Computed values

orthorhombic TiPt (Cmcm, #63), spin-paired calculation by DFT (r2SCAN) -> formation enthalpy -1.00 eV per atom
monoclinic CuHgSCl (P2/m, #10) by DFT (r2SCAN) -> formation enthalpy -0.50 eV per atom
monoclinic lanthanum disilicate (La$_{2}$Si$_{2}$O$_{7}$) (C2/m, #12) by DFT (r2SCAN) -> formation enthalpy -3.43 eV per atom
monoclinic VS$_{2}$Cl$_{2}$ (C2/m, #12) by DFT-PBE -> formation enthalpy -0.85 eV per atom
ReOs (Pmma), no spin by DFT (r2SCAN) -> formation enthalpy -0.10 eV per atom
orthorhombic Cs$_{2}$CuVSe$_{4}$ (Fddd, #70) by DFT-PBE -> formation enthalpy -0.94 eV per atom
hexagonal GdNb$_{2}$B$_{6}$ (P6$_{3}$/mmc, #194) by DFT (r2SCAN) -> formation enthalpy -0.69 eV per atom
trigonal AuIn$_{2}$SnP$_{3}$ (P3m1, #156) by r2SCAN+rVV10 -> formation enthalpy -0.17 eV per atom
orthorhombic CoVReO$_{7}$ (Cmc2$_{1}$, #36) by r2SCAN+U -> formation enthalpy -1.86 eV per atom
rhombohedral TlInCl$_{2}$ (R-3m, #166) by r2SCAN+rVV10 -> formation enthalpy -1.04 eV per atom
MgMnVO4 (Imma) by DFT (r2SCAN) -> formation enthalpy -2.57 eV per atom
EuSO4 (Pnma) by DFT (r2SCAN) -> formation enthalpy -2.35 eV per atom
hexagonal UCoGa (P-62m, #189) by DFT (r2SCAN) -> formation enthalpy -0.32 eV per atom
rhombohedral CsCd$_{4}$As$_{3}$ (R-3m, #166) by r2SCAN+rVV10 -> formation enthalpy -0.34 eV per atom
orthorhombic erbium chloride (ErCl$_{3}$) (Pnma, #62) by DFT (r2SCAN) -> formation enthalpy -2.57 eV per atom; vs experiment: ErCl3 (C2/m): formation enthalpy = -229.07 kcal/mol (298 K, solution calorimetry)
PbBr2 (R-3m) by vdW-DF-cx -> formation enthalpy -0.88 eV per atom; vs experiment: PbBr2 (orthorhombic, Pnma): formation enthalpy = -278.7 kJ/mol, or -0.9628 eV/atom (298 K)